DFT results

fluorinated m-HfO2(001) with 7.6 bridging F/nm², C atom (bonded to H and 2 C; one of 5 alike) of intact adsorbed aniline, coverage 0.95 per nm² by r2SCAN on r2SCAN+rVV10 geometries (remark: one of several forms of this termination; the surface is metastable, as it has a lower form) => Bader charge of C (ground state) 0.08 e, Bader charge of C (with the core hole, counting its charge) -1.22 e, adsorbate's gain of Bader electrons with the core hole (which overstates the charge transfer) 0.09, range of the initial-state C 1s shifts over the like atoms (highest less lowest) 0.11 eV
clean Ge(100)-p(2×2) with buckled dimers, C atom (bonded to 2 H and 2 C) of intact adsorbed EtCOOH, coverage 0.78 per nm² by r2SCAN on r2SCAN+rVV10 geometries => Bader charge of C (ground state) 0.05 e